| formula | case | method | Si-Cl distance at the transition state (a bond that the reaction forms) [Å] | O-H distance at the transition state (a bond that the reaction forms) [Å] | Cl-H distance at the transition state (a bond that the reaction breaks) [Å] | Si-O distance at the transition state (a bond that the reaction breaks) [Å] |
|---|---|---|---|---|---|---|
| α-cristobalite SiO2(101) with 4.9 Cl per nm² | etch step (*O)2SiCl2 + HCl(g) → (*O)SiCl3 + *OH (HCl breaking the Si-O back bond; once the site has reacted with 1 HCl), 1.63 nm² cell | r²SCAN+rVV10 | 2.44 | 1.06 | 1.72 | 1.80 |